DFT results

[r2SCAN+rVV10] cherepanovite (rhodium monoarsenide) (remark: doubtful: it includes the strain energy of another functional's geometry): ΔEf = -0.53 eV atom⁻¹
[r2SCAN-L] orthorhombic NbVMoSi2 in Cmmm, orthorhombic (remark: doubtful: it includes the strain energy of another functional's geometry): ΔEf = -0.43 eV atom⁻¹
[DFT-PBEsol] orthorhombic In2BiTe in Cmcm, orthorhombic: ΔEf = -0.08 eV atom⁻¹
[DFT-r2SCAN] Ca8PN4 in F-43m (remark: doubtful: it includes the strain energy of another functional's geometry): ΔEf = -0.94 eV atom⁻¹
[rVV10] monoclinic ordered SrPb2I2.5Br3.5 in Pm, monoclinic: ΔEf = -1.48 eV atom⁻¹
[r2SCAN-L] monoclinic Nb2V2B3 in C2/m, monoclinic: ΔEf = -0.40 eV atom⁻¹
[DFT-PBEsol] Rb2CuAuI4Br2 in Fmmm: ΔEf = -0.89 eV atom⁻¹
[r2SCAN+D3(BJ)] monoclinic HfPt2Se3Te3 in Cm, monoclinic, 2D sheet, number of layers: 1: ΔEf = -0.60 eV atom⁻¹
[PET-OMat-S (machine-learned potential)] chalcopyrite ZnGeSb2: ΔEf = 0.00 eV atom⁻¹
[DFT-HSE06] tetragonal ordered Sc0.5In0.25Al0.25N in P4mm, tetragonal: ΔEf = -1.19 eV atom⁻¹
[PET-OMat-S (machine-learned potential)] Zr3N2 in R3m: ΔEf = -1.43 eV atom⁻¹
[SCAN+rVV10] monoclinic Nb2Te3 in C2/m, monoclinic (remark: doubtful: it includes the strain energy of another functional's geometry): ΔEf = -0.47 eV atom⁻¹
[r2SCAN+rVV10] monoclinic MgLu2TiO6 in P21/c, monoclinic: ΔEf = -3.63 eV atom⁻¹
[SG4] tetragonal Y3PdZn2 in P4/mmm, tetragonal (remark: doubtful: it includes the strain energy of another functional's geometry): ΔEf = -0.52 eV atom⁻¹
[DFT-PBEsol] triclinic Au2C3Se3 in P-1, triclinic: ΔEf = 0.25 eV atom⁻¹
[DFT (LDA)] Rb2ReBr6 in Fm-3m (remark: not the ground state): ΔEf = -1.28 eV atom⁻¹
[DFT-HSE06] orthorhombic BaPb2 in Pnma, orthorhombic: ΔEf = -0.55 eV atom⁻¹
[DFT-HSE06] tetragonal BaO (barium monoxide) in P42/mnm, tetragonal: ΔEf = -2.56 eV atom⁻¹; vs experiment: BaO (Fm-3m): formation enthalpy = -548 kJ/mol, or -2.84 eV/atom (298.15 K)
[r2SCAN+D3(BJ)-ATM+SOC] Ag4Au4Al in Cm (remark: doubtful: it includes the strain energy of another functional's geometry): ΔEf = -0.11 eV atom⁻¹
[r2SCAN+rVV10] monoclinic CrPd2O6 in C2/m, monoclinic: ΔEf = -0.96 eV atom⁻¹
[r2SCAN-L] monoclinic Ti2Sn3S4Se6 in Cm, monoclinic (remark: doubtful: it includes the strain energy of another functional's geometry): ΔEf = -0.77 eV atom⁻¹
[r2SCAN+rVV10+SOC] trigonal ordered In0.25Ga0.75P0.75Sb0.25 in P3m1, trigonal (remark: doubtful: it includes the strain energy of another functional's geometry): ΔEf = -0.32 eV atom⁻¹
[r2SCAN+SOC] rhombohedral AgGaTe2 (silver gallium ditelluride) in R3m, rhombohedral: ΔEf = -0.23 eV atom⁻¹; vs experiment: AgGaTe2 (I-42d): formation enthalpy = -140.2 kJ/mol
[BEEF-vdW] Sn3Ge4S3Te4 in Cm (remark: doubtful: it includes the strain energy of another functional's geometry): ΔEf = -0.23 eV atom⁻¹
[PET-OMat-S (machine-learned potential)] tetragonal AgFeI4 in I-4, tetragonal (remark: not the ground state): ΔEf = -0.37 eV atom⁻¹
[DFT-r2SCAN] hexagonal Y6Ni2LiCu3Al6 in P-6, hexagonal (remark: doubtful: it includes the strain energy of another functional's geometry): ΔEf = -0.49 eV atom⁻¹
[SCAN+rVV10] tetragonal MgRh2Al in P4/mmm, tetragonal (remark: doubtful: it includes the strain energy of another functional's geometry): ΔEf = -1.00 eV atom⁻¹
[DFT-r2SCAN] rhombohedral LaIrAl2 in R3m, rhombohedral: ΔEf = -0.79 eV atom⁻¹
[DFT-PBEsol] orthorhombic Ti2VSi3 in Amm2, orthorhombic: ΔEf = -0.57 eV atom⁻¹
[DFT-PBEsol] orthorhombic Ga3NAsSb in Imm2, orthorhombic: ΔEf = 0.00 eV atom⁻¹
[DFT-HSE06] YAg2Al2 in P4/nmm (remark: doubtful: it includes the strain energy of another functional's geometry): ΔEf = -0.35 eV atom⁻¹
[DFT-PBEsol] tetragonal CoIn2 in I4/mcm, tetragonal: ΔEf = -0.01 eV atom⁻¹